First-principles data

MS0 gives WCrSi4C6 (P3m1) a near-Fermi-level density of states (DOS, window half-width ≈ 0.4 eV) of 0.190 states/eV per atom, a spin polarisation of the electronic states near the Fermi level of 12.53 % and a maximum spin magnetic moment on a single atom of 2.117 Bohr magnetons.
DFT-HSE06 predicts that ZnAuCa (Pnma) has a near-Fermi-level density of states (DOS, window half-width ≈ 0.4 eV) of 0.439 states/eV per atom.
DFT (LDA) gives Pd4AgAu2 (C2/c) a near-Fermi-level density of states (DOS, window half-width ≈ 0.4 eV) of 1.102 states/eV per atom.
v2-sregTM predicts that MnPt3 (P4/mmm) (+0.8% biaxial strain in the (001) plane) has a near-Fermi-level density of states (DOS, window half-width ≈ 0.4 eV) of 0.863 states/eV per atom and a maximum spin magnetic moment on a single atom of 3.460 Bohr magnetons. In the lab, unstrained MnPt3 (Cu3Au type, Pm-3m) shows an ordered moment of 3.64 μB (for Mn, ordered state).
DFT-r2SCAN predicts that SnCd2Sr3Ge (C2/m) has a near-Fermi-level density of states (DOS, window half-width ≈ 0.4 eV) of 0.475 states/eV per atom and a total-energy difference E − E(ordered Imm2) of -3.281 meV atom⁻¹.
M06-SX gives BiO2 (P42/mnm) (rutile-type starting structure) a near-Fermi-level density of states (DOS, window half-width ≈ 0.4 eV) of 0.243 states/eV per atom.
optPBE-vdW gives U4Te3O4 (I4/mmm) ([001] axis strained by +4.5%, remaining dimensions unchanged) (remark: doubtful) a near-Fermi-level density of states (DOS, window half-width ≈ 0.4 eV) of 1.721 states/eV per atom and a spin polarisation of the electronic states near the Fermi level of 96.49 %.
DFT-PBEsol gives Ni4PtCoW6 (Amm2) a near-Fermi-level density of states (DOS, window half-width ≈ 0.4 eV) of 0.786 states/eV per atom.
DFT-HSE06 gives CuNiLaNaAs2 (P-6m2) ((0001)-plane biaxial strain: -0.8%) a near-Fermi-level density of states (DOS, window half-width ≈ 0.4 eV) of 0.267 states/eV per atom, an E_strain of 1.636 meV atom⁻¹ and an average in-plane stress (σ_xx + σ_yy)/2 (tensile > 0) of -1.631 GPa.
DFT-PBEsol predicts that Sn2InCu9 (P-6m2) (fixed Ag9InSn2 cell) has a near-Fermi-level density of states (DOS, window half-width ≈ 0.4 eV) of 0.354 states/eV per atom.
AM05 predicts that MoCoGe (Pnma) has a near-Fermi-level density of states (DOS, window half-width ≈ 0.4 eV) of 0.902 states/eV per atom.
DFT-PBEsol gives Ba6FeCoC8 (P-1) a near-Fermi-level density of states (DOS, window half-width ≈ 0.4 eV) of 0.475 states/eV per atom, a spin polarisation of the electronic states near the Fermi level of -26.39 % and a maximum spin magnetic moment on a single atom of 1.293 Bohr magnetons.
DFT-PBEsol gives Mg2V3O8 (C2/m) (-3% biaxial strain in the (001) plane) a near-Fermi-level density of states (DOS, window half-width ≈ 0.4 eV) of 0.440 states/eV per atom, a spin polarisation of the electronic states near the Fermi level of 44.53 %, a maximum spin magnetic moment on a single atom of 0.763 Bohr magnetons, an E_strain of 14.48 meV atom⁻¹ and an average in-plane stress (σ_xx + σ_yy)/2 (tensile > 0) of -7.646 GPa.
HISS gives FeCoSi (Pnma) a near-Fermi-level density of states (DOS, window half-width ≈ 0.4 eV) of 0.240 states/eV per atom, a spin polarisation of the electronic states near the Fermi level of -27.31 % and a maximum spin magnetic moment on a single atom of 2.916 Bohr magnetons.
DFT (LDA) predicts that InAg6Mg5 (Immm) has a near-Fermi-level density of states (DOS, window half-width ≈ 0.4 eV) of 0.268 states/eV per atom.
DFT-PBEsol gives BeCu2PbTe4 (Ama2) a near-Fermi-level density of states (DOS, window half-width ≈ 0.4 eV) of 0.388 states/eV per atom and a total-energy difference E − E(ordered I-4) of 8.872 meV atom⁻¹.